* monoclinic C4H3KN2O4 in C2/c: r2SCAN+rVV10 minimum carbon–hydrogen bond distance d_min 1.09 angstrom, minimum carbon–oxygen bond distance d_min 1.22 angstrom, minimum oxygen–nitrogen bond distance d_min 1.26 angstrom, nearest-neighbour N–N distance 1.30 angstrom, minimum carbon–nitrogen bond distance d_min 1.39 angstrom, minimum potassium–oxygen bond distance d_min 2.67 angstrom
* Rb4U3NbO12 in Im-3m: r2SCAN+U minimum niobium–oxygen bond distance d_min 2.04 angstrom, minimum uranium–oxygen bond distance d_min 2.13 angstrom, minimum rubidium–oxygen bond distance d_min 3.01 angstrom
* cubic calcium hexaboride (CaB6) in Pm-3m: r2SCAN nearest-neighbour B–B distance 1.67 angstrom, minimum calcium–boron bond distance d_min 3.04 angstrom
* monoclinic Ag2CuPuO6 in C2/m: r2SCAN+U minimum plutonium–oxygen bond distance d_min 1.84 angstrom, minimum copper–oxygen bond distance d_min 1.86 angstrom, minimum silver–oxygen bond distance d_min 2.23 angstrom
* monoclinic LiGaCrO4 in C2/c: r2SCAN+U minimum chromium–oxygen bond distance d_min 1.90 angstrom, minimum gallium–oxygen bond distance d_min 1.95 angstrom, minimum lithium–oxygen bond distance d_min 1.95 angstrom
* La5In2 in Ibam: r2SCAN minimum lanthanum–indium bond distance d_min 3.30 angstrom, nearest-neighbour La–La distance 3.50 angstrom
* orthorhombic CsCeFeSe3 in Cmcm: r2SCAN+rVV10 minimum iron–selenium bond distance d_min 2.44 angstrom, minimum cerium–selenium bond distance d_min 2.91 angstrom, minimum cesium–selenium bond distance d_min 3.60 angstrom
* rhombohedral ScCm(BO3)2 in R-3: r2SCAN minimum boron–oxygen bond distance d_min 1.38 angstrom, minimum scandium–oxygen bond distance d_min 2.11 angstrom, shortest Cm–O bond length 2.39 angstrom
* Ga3O3N in P1: r2SCAN minimum gallium–nitrogen bond distance d_min 1.80 angstrom, minimum gallium–oxygen bond distance d_min 1.84 angstrom
* rhombohedral MgIr2Zn6 in R-3m: r2SCAN nearest-neighbour Zn–Zn distance 2.41 angstrom, minimum magnesium–iridium bond distance d_min 2.62 angstrom
* cubic BaLaCrTiO6 in F-43m: r2SCAN+U minimum titanium–oxygen bond distance d_min 1.96 angstrom, minimum chromium–oxygen bond distance d_min 1.98 angstrom, minimum barium–oxygen bond distance d_min 2.79 angstrom, minimum lanthanum–oxygen bond distance d_min 2.79 angstrom
* orthorhombic Na2Pd3S4 in Fddd: r2SCAN minimum palladium–sulfur bond distance d_min 2.33 angstrom, minimum sodium–sulfur bond distance d_min 2.96 angstrom